[HSE06] Si vacancy near the SiO2/Si0.75Ge0.25(110) interface (Si0.75Ge0.25 strained to Si), at a depth of 2.9 Å in the Si0.75Ge0.25 from interface 1, with 2 Ge + 2 Si as nearest neighbors (remark: one site in one model; includes a wider rearrangement of the stack; its rebonding leaves an atom further out short of a bond; not converged with the cell's size; this method missed its lab check): trap energy E_T − E_V for the 0/-2 transition, with respect to the Si0.75Ge0.25 valence band = 0.74 eV, energy from the 0/-2 defect transition level up to the Si0.75Ge0.25 CBM = 0.15 eV, E(0/-2) − E_V, with E_V of amorphous SiO2 = 4.56 eV, (0/-2) charge transition level below the CBM of amorphous SiO2 = 2.91 eV